Calculated properties

binary-encounter-Bethe (BEB) theory on G0W0 levels//ωB97X-D3(BJ) predicts that gaseous COCl2 (name: carbonyl chloride) (remark: not checked against measurements) has a total electron-impact ionization cross section at 100 eV of 9.14 Å², a total electron-impact ionization cross section at 200 eV of 7.38 Å², a total electron-impact ionization cross section at 500 eV of 4.38 Å² and a total electron-impact ionization cross section at 1000 eV of 2.66 Å².
binary-encounter-Bethe (BEB) theory on G0W0 levels//ωB97X-D3(BJ) predicts that gaseous SiFCl (name: chlorofluorosilylene) (remark: not checked against measurements) has a total electron-impact ionization cross section at 100 eV of 7.21 Å², a total electron-impact ionization cross section at 200 eV of 5.76 Å², a total electron-impact ionization cross section at 500 eV of 3.41 Å² and a total electron-impact ionization cross section at 1000 eV of 2.07 Å².
binary-encounter-Bethe (BEB) theory on G0W0 levels//ωB97X-D3(BJ) gives gaseous GaMeBr2 (name: dibromo(methyl)gallium) (remark: not checked against measurements) a total electron-impact ionization cross section at 100 eV of 13.7 Å², a total electron-impact ionization cross section at 200 eV of 10.6 Å², a total electron-impact ionization cross section at 500 eV of 6.29 Å² and a total electron-impact ionization cross section at 1000 eV of 3.87 Å².
binary-encounter-Bethe (BEB) theory on G0W0 levels//ωB97X-D3(BJ) gives gaseous [AlMe2Cl]2 (name: chlorodimethylaluminium dimer) (remark: not checked against measurements) a total electron-impact ionization cross section at 100 eV of 24.3 Å², a total electron-impact ionization cross section at 200 eV of 18.6 Å², a total electron-impact ionization cross section at 500 eV of 10.6 Å² and a total electron-impact ionization cross section at 1000 eV of 6.32 Å².
binary-encounter-Bethe (BEB) theory on G0W0 levels//ωB97X-D3(BJ) predicts that gaseous AsClBr2 (name: dibromochloroarsine) (remark: not checked against measurements) has a total electron-impact ionization cross section at 100 eV of 14.6 Å², a total electron-impact ionization cross section at 200 eV of 10.9 Å², a total electron-impact ionization cross section at 500 eV of 6.05 Å² and a total electron-impact ionization cross section at 1000 eV of 3.59 Å².
binary-encounter-Bethe (BEB) theory on G0W0 levels//ωB97X-D3(BJ) gives gaseous AlCl2(OSiH3) (name: dichloro(siloxo)aluminium) (remark: not checked against measurements) a total electron-impact ionization cross section at 100 eV of 14.0 Å², a total electron-impact ionization cross section at 200 eV of 10.9 Å², a total electron-impact ionization cross section at 500 eV of 6.26 Å² and a total electron-impact ionization cross section at 1000 eV of 3.76 Å².
binary-encounter-Bethe (BEB) theory on Hartree-Fock orbitals with an ωB97M-V threshold predicts that gaseous LaCl3(CO) (name: carbonyltrichlorolanthanum) (remark: not checked against measurements) has a total electron-impact ionization cross section at 100 eV of 16.3 Å², a total electron-impact ionization cross section at 200 eV of 12.8 Å², a total electron-impact ionization cross section at 500 eV of 7.42 Å² and a total electron-impact ionization cross section at 1000 eV of 4.48 Å².
binary-encounter-Bethe (BEB) theory on G0W0 levels//ωB97X-D3(BJ) gives gaseous CF3CO (name: trifluoroacetyl radical) (remark: not checked against measurements) a total electron-impact ionization cross section at 100 eV of 7.70 Å², a total electron-impact ionization cross section at 200 eV of 7.06 Å², a total electron-impact ionization cross section at 500 eV of 4.66 Å² and a total electron-impact ionization cross section at 1000 eV of 2.97 Å².
binary-encounter-Bethe (BEB) theory on G0W0 levels//ωB97X-D3(BJ) gives gaseous TiCl2(NH2)2 (name: diamidodichlorotitanium) (remark: not checked against measurements) a total electron-impact ionization cross section at 100 eV of 15.8 Å², a total electron-impact ionization cross section at 200 eV of 12.5 Å², a total electron-impact ionization cross section at 500 eV of 7.34 Å² and a total electron-impact ionization cross section at 1000 eV of 4.45 Å².
binary-encounter-Bethe (BEB) theory on G0W0 levels//ωB97X-D3(BJ) gives gaseous Br2 (name: bromine) (remark: not checked against measurements) a total electron-impact ionization cross section at 100 eV of 7.84 Å², a total electron-impact ionization cross section at 200 eV of 5.83 Å², a total electron-impact ionization cross section at 500 eV of 3.24 Å² and a total electron-impact ionization cross section at 1000 eV of 1.92 Å².
binary-encounter-Bethe (BEB) theory on G0W0 levels//ωB97X-D3(BJ) predicts that gaseous SiF3(NHtBu) (name: (tert-butylamino)trifluorosilane) (remark: not checked against measurements) has a total electron-impact ionization cross section at 100 eV of 18.5 Å², a total electron-impact ionization cross section at 200 eV of 15.5 Å², a total electron-impact ionization cross section at 500 eV of 9.54 Å² and a total electron-impact ionization cross section at 1000 eV of 5.89 Å².
binary-encounter-Bethe (BEB) theory on G0W0 levels//ωB97X-D3(BJ) gives gaseous B(SiH3)3 (name: tris(silyl)borane) (remark: not checked against measurements) a total electron-impact ionization cross section at 100 eV of 14.9 Å², a total electron-impact ionization cross section at 200 eV of 10.9 Å², a total electron-impact ionization cross section at 500 eV of 6.01 Å² and a total electron-impact ionization cross section at 1000 eV of 3.54 Å².
binary-encounter-Bethe (BEB) theory on G0W0 levels//ωB97X-D3(BJ) gives gaseous ScCl3(thf) (name: trichloro(tetrahydrofuran)scandium) (remark: not checked against measurements) a total electron-impact ionization cross section at 100 eV of 25.0 Å², a total electron-impact ionization cross section at 200 eV of 19.7 Å², a total electron-impact ionization cross section at 500 eV of 11.5 Å² and a total electron-impact ionization cross section at 1000 eV of 6.95 Å².
binary-encounter-Bethe (BEB) theory on G0W0 levels//ωB97X-D3(BJ) gives gaseous ZnCl(OSiH3) (name: chloro(siloxo)zinc) (remark: not checked against measurements) a total electron-impact ionization cross section at 100 eV of 11.3 Å², a total electron-impact ionization cross section at 200 eV of 9.44 Å², a total electron-impact ionization cross section at 500 eV of 5.92 Å² and a total electron-impact ionization cross section at 1000 eV of 3.73 Å².
binary-encounter-Bethe (BEB) theory on G0W0 levels//ωB97X-D3(BJ) gives gaseous ZnCl(OMe) (name: chloro(methoxo)zinc) (remark: not checked against measurements) a total electron-impact ionization cross section at 100 eV of 10.8 Å², a total electron-impact ionization cross section at 200 eV of 9.13 Å², a total electron-impact ionization cross section at 500 eV of 5.80 Å² and a total electron-impact ionization cross section at 1000 eV of 3.67 Å².
binary-encounter-Bethe (BEB) theory on G0W0 levels//ωB97X-D3(BJ) gives gaseous HfCl3(OH) (name: trichloro(hydroxo)hafnium) (remark: not checked against measurements) a total electron-impact ionization cross section at 100 eV of 15.4 Å², a total electron-impact ionization cross section at 200 eV of 12.2 Å², a total electron-impact ionization cross section at 500 eV of 7.10 Å² and a total electron-impact ionization cross section at 1000 eV of 4.29 Å².
binary-encounter-Bethe (BEB) theory on G0W0 levels//ωB97X-D3(BJ) gives gaseous BiBr3 (name: bismuth tribromide) (remark: not checked against measurements) a total electron-impact ionization cross section at 100 eV of 16.2 Å², a total electron-impact ionization cross section at 200 eV of 11.9 Å², a total electron-impact ionization cross section at 500 eV of 6.53 Å² and a total electron-impact ionization cross section at 1000 eV of 3.85 Å².
binary-encounter-Bethe (BEB) theory on G0W0 levels//ωB97X-D3(BJ) gives gaseous SiCl2 (name: silicon dichloride) (remark: not checked against measurements) a total electron-impact ionization cross section at 100 eV of 9.58 Å², a total electron-impact ionization cross section at 200 eV of 7.20 Å², a total electron-impact ionization cross section at 500 eV of 4.04 Å² and a total electron-impact ionization cross section at 1000 eV of 2.40 Å².
binary-encounter-Bethe (BEB) theory on G0W0 levels//ωB97X-D3(BJ) predicts that gaseous MoF5(NiPr2) (name: (diisopropylamido)pentafluoromolybdenum) (remark: not checked against measurements) has a total electron-impact ionization cross section at 100 eV of 28.2 Å², a total electron-impact ionization cross section at 200 eV of 24.0 Å², a total electron-impact ionization cross section at 500 eV of 14.9 Å² and a total electron-impact ionization cross section at 1000 eV of 9.26 Å².
binary-encounter-Bethe (BEB) theory on G0W0 levels//ωB97X-D3(BJ) predicts that gaseous SiMe2(OH)2 (name: dihydroxydimethylsilane) (remark: not checked against measurements) has a total electron-impact ionization cross section at 100 eV of 12.9 Å², a total electron-impact ionization cross section at 200 eV of 10.5 Å², a total electron-impact ionization cross section at 500 eV of 6.24 Å² and a total electron-impact ionization cross section at 1000 eV of 3.80 Å².
binary-encounter-Bethe (BEB) theory on G0W0 levels//ωB97X-D3(BJ) predicts that gaseous ClO (name: chlorine monoxide) (remark: not checked against measurements) has a total electron-impact ionization cross section at 100 eV of 4.61 Å², a total electron-impact ionization cross section at 200 eV of 3.82 Å², a total electron-impact ionization cross section at 500 eV of 2.31 Å² and a total electron-impact ionization cross section at 1000 eV of 1.42 Å².
binary-encounter-Bethe (BEB) theory on G0W0 levels//ωB97X-D3(BJ) predicts that gaseous MeOCH2CH2OMe (name: 1,2-dimethoxyethane) (remark: not checked against measurements) has a total electron-impact ionization cross section at 100 eV of 14.8 Å², a total electron-impact ionization cross section at 200 eV of 12.1 Å², a total electron-impact ionization cross section at 500 eV of 7.25 Å² and a total electron-impact ionization cross section at 1000 eV of 4.43 Å².
binary-encounter-Bethe (BEB) theory on G0W0 levels//ωB97X-D3(BJ) gives gaseous TiBr4 (name: titanium tetrabromide) (remark: not checked against measurements) a total electron-impact ionization cross section at 100 eV of 18.8 Å², a total electron-impact ionization cross section at 200 eV of 14.2 Å², a total electron-impact ionization cross section at 500 eV of 8.04 Å² and a total electron-impact ionization cross section at 1000 eV of 4.80 Å².